DFT results

Q: What does SCAN give for ScBaB2O6 (No. 148) (+2% uniaxial strain along [1-100])?
A: The density of states within about 0.2 eV of the Fermi energy is 0.490 states/eV per atom.

Task: estimate the vdW-DF2 result for GaHgGd (No. 194) (+2% uniaxial strain along [1-100]).
Answer: density of states within about 0.2 eV of the Fermi energy 0.829 states/eV per atom, DOS spin polarization near E_F -38.20 % and largest single-site spin moment (m_max) 6.841 Bohr magnetons

Task: estimate the LDA result for TaCs2Cl6 (No. 164) (on the lattice of Cs2TaBr6).
Answer: density of states within about 0.2 eV of the Fermi energy 1.129 states/eV per atom

Q: What does HSE12 give for Ir8Cu (I4/mmm)?
A: The density of states within about 0.2 eV of the Fermi energy is 0.684 states/eV per atom.

Q: What does LDA give for SnSi5C2 (No. 25) (+1.8% shear strain between [010] and [100])?
A: The density of states within about 0.2 eV of the Fermi energy is 0.288 states/eV per atom.

Q: What does PBEsol give for InNb6Ti (No. 38)?
A: The density of states within about 0.2 eV of the Fermi energy is 0.926 states/eV per atom.

Task: estimate the BEEF-vdW result for InCr3 (No. 223).
Answer: density of states within about 0.2 eV of the Fermi energy 0.918 states/eV per atom

Task: estimate the vdW-DF-cx result for AlMoOF2 (No. 123) (on the lattice of MoInOF2).
Answer: density of states within about 0.2 eV of the Fermi energy 0.587 states/eV per atom

Q: What does TASK give for α-Ta2C (No. 164) (-1.5% biaxial strain in the (11-20) plane)?
A: The density of states within about 0.2 eV of the Fermi energy is 0.215 states/eV per atom.

Q: What does TASK give for Mo8Ta (No. 139) (remark: doubtful: the k-mesh, or the interpolation on it, may be too coarse)?
A: The density of states within about 0.2 eV of the Fermi energy is 0.499 states/eV per atom.

Q: What does PBEsol+SOC give for MgTaPt6 (P4/mmm)?
A: The density of states within about 0.2 eV of the Fermi energy is 0.514 states/eV per atom.

Task: estimate the PBEsol result for Ti4CrNi3 (P4/mmm).
Answer: density of states within about 0.2 eV of the Fermi energy 1.219 states/eV per atom